Simulation summary

InGaZnO4 with an amorphous structure, Zn atom (neighbours O at 1.92, 2.00, 2.01 and 2.02 Å; nearest metal Zn at 2.92 Å; 3.98 Å from the defect) at an O vacancy with one H 2.9 Å away (charge 0; as H on metal; the missing O was bonded to 3 In and 1 Ga; the metals nearest to the vacant site are In at 1.8 Å, In at 2.2 Å, Ga at 2.2 Å, In at 3.4 Å and In at 3.6 Å) by HSE06 on r²SCAN geometries (remark: a learned potential made the glass; it may ionize in a larger cell; this form is never the stable one in HSE06) -> net s spin on the atom (in its PAW sphere) 0.003 electrons, net p spin on the atom (in its PAW sphere) 0.002 electrons, net d spin on the atom (in its PAW sphere) 0.001 electrons